Calculated properties

PBEsol on HSE06 geometries predicts that substitutional boron on the gallium site (B_Ga) in gallium mononitride (GaN) (charge +1, spin 1/2, about C3v symmetry, nucleus: Ga with 4 N at 1.93 to 1.94 Å, 1.93 Å from the atom with the most spin, mean of 3 alike) has a nuclear quadrupole coupling constant (NQCC) of gallium-69 of 10.9 MHz and a Voronoi spin population of the atom of -0.001 electrons.

r2SCAN on r2SCAN+rVV10 geometries gives a surface O atom (bonded to 3 Mo, and to B of the adsorbate; 0.2 Å above the adsorbate-free surface's top heavy atom; one of 2 alike) beside reacted B2H6 (split into B2H5 (on Mo and O) and H (on Mo)) on Mo(110), with half a layer of O in threefold hollows (2×1) (coverage 0.89 per nm²) (remark: other products may be lower) an O Bader charge (ground state) of -1.37 e, an O Bader charge (core-hole state, incl. hole charge) of -0.89 e and a full span of initial-state O 1s XPS shifts within the set of like atoms (highest − lowest) of 0.31 eV.

B2GP-PLYP-D3(BJ)//ωB97X-D3(BJ) gives the gas-phase dissociative electron attachment e⁻ + AlHMeCl → AlMeCl⁻ + H (remark: not checked against measurements) a 0 K thermochemical threshold energy of 2.04 eV.

r2SCAN+rVV10 predicts that polar orthorhombic (Pca21) ZrO2 with La on 12.5% of the cation sites and compensating vacancies on 3.12% of the O sites, with the dopants filling adjacent cation planes in turn, normal to the polar phase's a axis (stress-free, Zr28La4O62 cell, uniform polarization reversal with oxygen crossing the cation planes, through Pbcm) (remark: a more distorted form of the stress-free polar phase is lower; includes an atom's hop to another site) has a mean anion displacement between the two polarization states, relative to the cations of 0.775 Å and an effective charge per anion over the polarization reversal path of -2.01 e.

rev-vdW-DF2 gives a (111) slab of Rh2Si in Pnma, orthorhombic (outer planes as cut: Rh/Rh/Rh/Rh at depths of 0.0/0.1/0.3/0.5 Å, axes: 5.5 × 3.9 × 7.4 Å) (remark: not checked against measurements) a surface energy per unit area (at mid-range chemical potentials) of 2.5 J/m², a surface energy per unit area (Si-poor limit) of 2.4 J/m² and a surface energy per unit area (Si-rich limit) of 2.6 J/m².

HSE06 on r2SCAN geometries gives the coherent twin boundary on (111) in aluminium arsenide (AlAs) in F-43m, cubic (twinned by rotation, not reflection, normal strain −3%, stress held constant and its work counted) a potential energy offset for electrons across the fault, cation-face side minus anion-face side of 0.038 eV.

rev-vdW-DF2 gives CH3O-covered Ru(10-15) (supercell area of 1.35 nm²) a work function Φ at 5.9 nm⁻² of 3.58 eV, a Δq_Bader per adsorbate (mean, negative for electron gain) at 5.9 nm⁻² of -0.49 e, a work function Φ at 6.6 nm⁻² of 3.46 eV, a Δq_Bader per adsorbate (mean, negative for electron gain) at 6.6 nm⁻² of -0.49 e, a work function Φ at 8.9 nm⁻² of 3.34 eV and a Δq_Bader per adsorbate (mean, negative for electron gain) at 8.9 nm⁻² of -0.50 e.

RPBE predicts that a pseudomorphic Al overlayer on Pt(111) (remark: the same calculation in r2SCAN+rVV10 missed its lab check on wetting) has an energy change per atom on transferring metal from its unstrained bulk to monolayer 1 (negative when it wets) of -0.99 eV, an energy per atom to add ML 2, referenced to strain-free bulk metal of -0.18 eV, an energy per atom to add ML 3, referenced to strain-free bulk metal of 0.04 eV, a γ(1 ML/substrate) − γ(bare substrate), with μ_metal = E_bulk of -2.29 J/m², an energy released per atom on forming the first monolayer from free gas-phase atoms (positive if exothermic) of 4.15 eV and an E_buried − E_overlayer per film atom, for the first monolayer under the top substrate layer of -1.20 eV.